First-principles data

At the PET-OMat-S (machine-learned potential) level, Ni5Sn in Cmmm shows an E_form of -0.08 eV/atom.
At the r2SCAN+D4 level, Ba3In2Zn in P4/mmm shows an E_form of -0.38 eV/atom.